## HfNb3Mn8 in Cm
r²SCAN results
closest Mn–Mn contact distance: 2.41 angstrom
minimum Nb–Mn interatomic distance: 2.86 angstrom
closest Nb–Nb contact distance: 2.88 angstrom
minimum Hf–Mn interatomic distance: 2.91 angstrom

## RbUOSe2 in P2_1/m
r²SCAN+rVV10 results
minimum U–O interatomic distance: 1.83 angstrom
minimum Rb–O interatomic distance: 2.80 angstrom
minimum U–Se interatomic distance: 2.80 angstrom

## K3Pr2HoTe6 in C2/m
r²SCAN+rVV10 results
minimum Ho–Te interatomic distance: 3.09 angstrom
minimum Pr–Te interatomic distance: 3.20 angstrom
minimum K–Te interatomic distance: 3.47 angstrom

## Nb4MoSb4 in I4/m
r²SCAN results
minimum Nb–Sb interatomic distance: 2.79 angstrom
minimum Nb–Mo interatomic distance: 2.90 angstrom

## Pd2GaAl2 in P-3m1
r²SCAN results
minimum Pd–Al interatomic distance: 2.51 angstrom
minimum Pd–Ga interatomic distance: 2.57 angstrom

## cesium peroxydisulfate (Cs2S2O8) in P2_1/c
r²SCAN results
minimum S–O interatomic distance: 1.44 angstrom
closest O–O contact distance: 1.49 angstrom
minimum Cs–O interatomic distance: 3.09 angstrom

## Hf5Ni2Pt in Ibam
r²SCAN results
closest Ni–Ni contact distance: 2.44 angstrom
minimum Hf–Ni interatomic distance: 2.54 angstrom
minimum Hf–Pt interatomic distance: 2.77 angstrom

## Sc2Co3Ga5 in Ibam
r²SCAN results
minimum Co–Ga interatomic distance: 2.31 angstrom
minimum Sc–Co interatomic distance: 2.74 angstrom